Calculated properties

## non-crystalline SiO2 with 4.1 F atoms per square nanometre, etch step (*O)SiF3 + Cl(g) → *O• + SiClF3(g) (Cl• breaking the last Si-O back bond, from the Si side; once the site has reacted with 2 HF), at a site where one Si atom starts bonded to F at 1.56, F at 1.57, F at 1.57, O at 1.60 Å, 1.45 nm² cell
r2SCAN+rVV10 results
remark: one patch of a glass that a learned potential made; one site of one small amorphous model; the surface is metastable, as it has a lower form
ZPE correction to the activation energy from the adsorbed state: -0.05 eV

## β-Si3N4(0001) with 6.0 NH2 and 6.0 NH per nm², reaction N-H* + Al(iBu)3 → N-Al(iBu)2* + isobutane (first ligand exchange), 1.50 nm² cell
r2SCAN+rVV10 results
ZPE correction to the activation energy relative to the adsorbed state: -0.10 eV
ZPE(TS) − ZPE(separated reactants): -0.07 eV
ZPE contribution to the adsorption energy of the intact reactant: 0.02 eV
change in zero-point energy from isolated reactants to isolated products: 0.04 eV

## otherwise adsorbate-free β2(2×4) InAs(001), reaction AsH3(g) + Cl* → AsH2* + HCl(g) (exchange with a surface group; the molecule's H atom bonds to the surface group's Cl atom, and the rest of the molecule stays on the surface) at a surface In atom at the trench's edge, a neighbouring As bears H, 2.96 nm² cell
r2SCAN+rVV10 results
ZPE correction to the activation barrier, relative to the adsorbed state: -0.11 eV
ZPE correction to the apparent activation barrier, measured from the separated reactants: -0.07 eV
change in zero-point energy on adsorption, before reaction: 0.05 eV
zero-point vibrational energy (ZPVE) correction to the reaction energy between separated reactants and separated products: -0.02 eV

## α-AlF3(01-12) carrying one AlF3 adspecies, ligand transfer F* + Zn(CH3)2 → CH3* + ZnF(CH3), which hands CH3 to the added Al atom (originally bonded to 5 F), 1.92 nm² cell
r2SCAN+rVV10 results
ZPE correction to the activation energy from the adsorbed state: -0.03 eV
zero-point vibrational energy correction to the TS energy, with separated reactants as the zero of energy: 0.03 eV
ZPVE correction to the adsorption energy before reaction: 0.06 eV
zero-point vibrational energy correction to the overall reaction energy, separated reactants to separated products: 0.00 eV

## otherwise adsorbate-free β2(2×4) GaAs(001), reaction AsH2C(CH3)3(g) + Cl* → AsHC(CH3)3* + HCl(g) (exchange with a surface group; the molecule's H atom bonds to the surface group's Cl atom, and the rest of the molecule stays on the surface) at a surface Ga atom at the trench's edge, a neighbouring As bears H, 2.55 nm² cell
r2SCAN+rVV10 results
ZPE correction to the activation barrier, relative to the adsorbed state: -0.12 eV
ZPE correction to the apparent activation barrier, measured from the separated reactants: -0.10 eV
change in zero-point energy on adsorption, before reaction: 0.01 eV
zero-point vibrational energy (ZPVE) correction to the reaction energy between separated reactants and separated products: -0.06 eV

## clean Ge(001)-2×1, reaction GeH4(g) → GeH3* + H* (dissociative adsorption; GeH3 goes to the B atom and H to the Ge atom) at the two atoms of one dimer (bare Ge and bare B), 2.56 nm² cell
r2SCAN+rVV10 results
remark: the saddle may be that of another motion
ZPE correction to the activation barrier, relative to the adsorbed state: -0.02 eV
ZPE correction to the apparent activation barrier, measured from the separated reactants: -0.01 eV

## bare tetragonal W2N(001), of the β-Mo2N type, etch step *NH + HCl(g) → Cl (on 2 W) + *NH-H (HCl splitting its H-Cl bond; once the site has reacted with 1 HCl), 1.46 nm² cell
r2SCAN+rVV10 results
remark: its electronic state is in doubt; the reference surface relaxed to a lower form; the saddle covers only a later part of the step; the surface is metastable, as it has a lower form
zero-point energy (ZPE) contribution to the barrier height, relative to the path's starting point: -0.03 eV

## fluorinated wurtzite ZnO(10-10), with 11.9 F per nm², ligand transfer F* + CH3COCl → Cl* + CH3COF, which hands Cl to a top Zn atom (originally bonded to 4 F and 1 O), 1.34 nm² cell
r2SCAN+rVV10 results
remark: other bonds change too; the surface is metastable, as it has a lower form
ZPE correction to the activation energy from the adsorbed state: -0.04 eV
ZPVE correction to the adsorption energy before reaction: 0.03 eV

## Si0.5Ge0.5(100) with OH-terminated Si and H-terminated Ge on every dimer, on alternate sides of the row, reaction O-H* + WF6 → O-WF5* + HF (first ligand exchange), 1.22 nm² cell
r2SCAN+rVV10 results
remark: one random arrangement of the alloy
ZPE correction to the activation barrier, relative to the adsorbed state: -0.11 eV
ZPE correction to the apparent activation barrier, measured from the separated reactants: -0.04 eV
change in zero-point energy on adsorption, before reaction: 0.07 eV
zero-point vibrational energy (ZPVE) correction to the reaction energy between separated reactants and separated products: -0.07 eV

## H-terminated Ge(110) except at the reaction site, reaction GeH3* + H* → GeH2* + H2(g) (elimination from an adsorbed fragment; the group's H leaves with the other site's H) at two bonded surface atoms (Ge-GeH3 and Ge-H), 1.36 nm² cell
r2SCAN+rVV10 results
ZPVE correction to the activation barrier: -0.09 eV

## hydroxylated bixbyite Y2O3(111), with 3.1 bridging OH per nm², reaction O-H* + SiH3(NiPr2) → O-SiH3* + HNiPr2 (first ligand exchange), 1.94 nm² cell
r2SCAN+rVV10 results
ZPE correction to the activation barrier, relative to the adsorbed state: -0.05 eV
ZPE correction to the apparent activation barrier, measured from the separated reactants: 0.01 eV
change in zero-point energy on adsorption, before reaction: 0.06 eV
zero-point vibrational energy (ZPVE) correction to the reaction energy between separated reactants and separated products: 0.04 eV

## clean Ag(111), reaction MoCl5 → MoCl4* + Cl* (dissociative adsorption), 1.15 nm² cell
r2SCAN+rVV10 results
ZPE correction to the activation barrier, relative to the adsorbed state: -0.01 eV
ZPE correction to the apparent activation barrier, measured from the separated reactants: -0.02 eV
change in zero-point energy on adsorption, before reaction: -0.01 eV
zero-point energy correction to the reaction energy from the separated reactants to the product: -0.02 eV